Simulation summary

| formula | symmetry | system | functional | remark | result |
|---|---|---|---|---|---|
| CsLiSnF<sub>6</sub> | P312, No. 149 | on the lattice of CsLiTiF6 | r2SCAN | - | ε<sub>s</sub> 4.9 |
| LiCu<sub>3</sub> | Pm-3m, No. 221 | +2.4% shear strain between [110] and [001] | HSE06 | without LO-TO splitting | highest Γ-point phonon frequency 403 cm⁻¹ |